Computed values

Y3InS (space group Cmcm) by HSE06 -> electronic density of states near the Fermi level (within about 0.4 eV) 0.587 states/eV per atom